DFT results

With PBEsol (partly with r²SCAN force constants) + T-matrix and Boltzmann transport, we obtain for Te_C in 4H-CSi (4H polytype, quasi-cubic (k) C site, neutral, 1e20 defects/cm³) (remark: the same calculation in r2SCAN missed its lab check; from a small supercell, whose images affect the defect strongly) an in-plane (⊥ c) lattice thermal conductivity at 300 K of 129 W/m·K and a c-axis lattice thermal conductivity κL at 300 K of 116 W/m·K.